First-principles data

- Ag in Fm-3m, freestanding (100) thin film (t = 1.23 nm), 6 monolayers: DFT (r2SCAN) relaxed interlayer distance between layers 1 and 2 from the top 2.010 Å, relaxed interlayer distance between layers 2 and 3 from the top 2.064 Å, relaxed interlayer distance between layers 3 and 4 from the top 2.075 Å